Computed values

Cd3Te2S [P3m1] by r²SCAN => atomic volume 32 Å^3/atom